Computed values

At the DD-PBE0 on HSE06 geometries level, a defect pair of Ca on the Al site and Ga on the Al site in aluminum nitride (charge 0, spin 1/2, about C1 symmetry, nucleus: N with 3 Al at 1.88 to 1.90 Å and 1 Ga at 1.91 Å, 2.85 Å from the atom with the most spin) shows an isotropic hyperfine parameter A_iso of ¹⁴N of 3.45 MHz, an axial part b of the ¹⁴N hyperfine interaction (A∥ = a_iso + 2b) of 3.61 MHz, an e²Qq/h (¹⁴N) of 1.26 MHz and a net spin within the atom's Voronoi cell of 0.063 electrons.